DFT results

NpIr2Si2 in P4/nmm (+2.25% uniaxial strain along [001]) was studied in r2SCAN meta-GGA (remark: not the ground state), where its electronic density of states near the Fermi level (within about 0.2 eV) equals 0.758 states/eV per atom, its spin polarisation in the vicinity of the Fermi level equals 42.46 %, its highest spin moment of any atom equals 3.476 μB, its strain energy per atom equals 5.564 meV/atom and its uniaxial stress (+ tensile, − compressive) equals 4.636 GPa.
Bi-IV in Cmce (-2.25% biaxial strain in the (010) plane, other dimensions held) was studied in HSE06 hybrid DFT, where its electronic density of states near the Fermi level (within about 0.2 eV) equals 0.424 states/eV per atom, its strain energy per atom equals 12.69 meV/atom and its direction-averaged in-plane stress σip (positive for tension) equals -3.060 GPa.
LaAgS in P4/nmm was studied in WC, where its electronic density of states near the Fermi level (within about 0.2 eV) equals 0.147 states/eV per atom.
PtPdCdIn in Pmmm was studied in r2SCAN+rVV10, where its electronic density of states near the Fermi level (within about 0.2 eV) equals 0.372 states/eV per atom.